At the r²SCAN + SOC level, CaAl4S7 [Pmn2_1] shows a valence-band spin splitting Δ_v of 3 meV and a conduction-electron spin splitting of 0.00 meV.

According to r²SCAN + SOC, C16H12Cl2N2S3 [C2/c] has a valence-band spin splitting Δ_v of 0.00 meV, a k-linear spin-splitting coefficient of the valence band of 0.00 eV Å, a conduction-electron spin splitting of 0.00 meV and a linear spin-splitting coefficient of the conduction band of 0.00 eV Å.

According to r²SCAN + SOC, AgBSe2 [P2_1] has a valence-band spin splitting Δ_v of 95 meV, a k-linear spin-splitting coefficient of the valence band of 0.46 eV Å, a conduction-electron spin splitting of 6 meV and a linear spin-splitting coefficient of the conduction band of 0.18 eV Å.

According to r²SCAN + SOC, Cs2CdThO4 [P2/m] has a valence-band spin splitting Δ_v of 0.00 meV, a k-linear spin-splitting coefficient of the valence band of 0.00 eV Å, a conduction-electron spin splitting of 0.00 meV and a linear spin-splitting coefficient of the conduction band of 0.00 eV Å.

According to r²SCAN + SOC, CaTeO4 [I41/a] has a valence-band spin splitting Δ_v of 0.00 meV, a k-linear spin-splitting coefficient of the valence band of 0.00 eV Å, a conduction-electron spin splitting of 0.00 meV and a linear spin-splitting coefficient of the conduction band of 0.00 eV Å.

At the r²SCAN + SOC level, SrCaSi [F-43m] shows a valence-band spin splitting Δ_v of 0.00 meV and a conduction-electron spin splitting of 0.00 meV.

At the r²SCAN + SOC level, In2SnI2Cl2 [Immm] shows a valence-band spin splitting Δ_v of 0.00 meV, a k-linear spin-splitting coefficient of the valence band of 0.00 eV Å, a conduction-electron spin splitting of 0.00 meV and a linear spin-splitting coefficient of the conduction band of 0.00 eV Å.

According to r²SCAN + SOC, Rb4Zn2SnGe [Amm2] has a valence-band spin splitting Δ_v of 0.00 meV, a k-linear spin-splitting coefficient of the valence band of 0.07 eV Å, a conduction-electron spin splitting of 0.00 meV and a linear spin-splitting coefficient of the conduction band of 0.15 eV Å.

At the r²SCAN + SOC level, Tl2SnF6 [P-3m1] shows a valence-band spin splitting Δ_v of 0.00 meV, a k-linear spin-splitting coefficient of the valence band of 0.00 eV Å, a conduction-electron spin splitting of 0.00 meV and a linear spin-splitting coefficient of the conduction band of 0.00 eV Å.

At the r²SCAN + SOC level, Cs2LiRhI6 [P-3m1] shows a valence-band spin splitting Δ_v of 0.00 meV, a k-linear spin-splitting coefficient of the valence band of 0.00 eV Å, a conduction-electron spin splitting of 0.00 meV and a linear spin-splitting coefficient of the conduction band of 0.00 eV Å.

At the r²SCAN + SOC level, K2HfGe2O7 [C2/c] shows a valence-band spin splitting Δ_v of 0.00 meV, a k-linear spin-splitting coefficient of the valence band of 0.00 eV Å, a conduction-electron spin splitting of 0.00 meV and a linear spin-splitting coefficient of the conduction band of 0.00 eV Å.

According to r²SCAN + SOC, Zn4In2O7 [P6_3/mmc] has a valence-band spin splitting Δ_v of 0.00 meV, a k-linear spin-splitting coefficient of the valence band of 0.00 eV Å, a conduction-electron spin splitting of 0.00 meV and a linear spin-splitting coefficient of the conduction band of 0.00 eV Å.

At the r²SCAN + SOC level, In(NH3)(NH2)F2 [P21/c] shows a valence-band spin splitting Δ_v of 0.00 meV, a k-linear spin-splitting coefficient of the valence band of 0.00 eV Å, a conduction-electron spin splitting of 0.00 meV and a linear spin-splitting coefficient of the conduction band of 0.00 eV Å.

At the r²SCAN + SOC level, C13H9Cl2NO3S [P-1] shows a valence-band spin splitting Δ_v of 0.00 meV, a k-linear spin-splitting coefficient of the valence band of 0.00 eV Å, a conduction-electron spin splitting of 0.00 meV and a linear spin-splitting coefficient of the conduction band of 0.00 eV Å.

At the r²SCAN + SOC level, K2BePo2 [Ibam] shows a valence-band spin splitting Δ_v of 0.00 meV, a k-linear spin-splitting coefficient of the valence band of 0.00 eV Å, a conduction-electron spin splitting of 0.00 meV and a linear spin-splitting coefficient of the conduction band of 0.00 eV Å.

According to r²SCAN + SOC, ZnPdPt2O6 [Cmmm] has a valence-band spin splitting Δ_v of 0.00 meV, a k-linear spin-splitting coefficient of the valence band of 0.00 eV Å, a conduction-electron spin splitting of 0.00 meV and a linear spin-splitting coefficient of the conduction band of 0.00 eV Å.